DFT results

In the lab, Nb2O5 (phase not stated) shows a density of 4.47 g/cm³. Nb2O5 (Ama2) was studied in DFT (PBEsol), where its calculated density equals 2.777 g/cm³, its average distance from each atom to its closest neighbor equals 1.800 Å, its lattice parameter along the a axis equals 9.791 Å, its b lattice parameter equals 8.039 Å, its c lattice constant equals 8.077 Å and its mean nearest-neighbour (NN) separation for niobium equals 1.770 Å. When LiVO3 (monoclinic, C2/c) is measured, the density is 3.0005 g/cm³. LiVO3 (Cm) was studied in DFT (PBEsol), where its calculated density equals 2.304 g/cm³, its average distance from each atom to its closest neighbor equals 1.722 Å, its lattice parameter along the a axis equals 10.88 Å, its b lattice parameter equals 3.115 Å, its c lattice constant equals 5.049 Å and its conventional-cell β equals 116.8 deg. W2Nb3C5 (P-6m2) was studied in DFT (r2SCAN), where its calculated density equals 10.59 g/cm³, its average distance from each atom to its closest neighbor equals 2.220 Å, its lattice parameter along the a axis equals 2.989 Å, its c lattice constant equals 14.31 Å and its mean distance between the niobium site and the 6 closest atoms equals 2.273 Å. Within DFT (r2SCAN), Cu4Co4Pt2MnNi (I4/mmm) is found to have a calculated density of 11.21 g/cm³, an average distance from each atom to its closest neighbor of 2.555 Å, a lattice parameter along the a axis of 3.673 Å, a c lattice constant of 21.82 Å, an average bond length from Ni to its 12 closest atoms of 2.571 Å and an average bond length from Mn to its 12 closest atoms of 2.571 Å.